Compound; Space group; System; Method; Lowest optical phonon at the zone centre (negative if imaginary) [cm⁻¹]
sodium thallide; Fd-3m, no. 227; -; PBE+D3(BJ); 70.14
InGa2P3; P3m1, no. 156; -; PET-OMAD-S (machine-learned potential); 50.46
Cu2In2SeS3; C2; -; DFT (PBEsol); 66.50
zirconium nitride; P63/mmc, no. 194; -1% uniaxial strain parallel to [0001]; r2SCAN meta-GGA; 178.6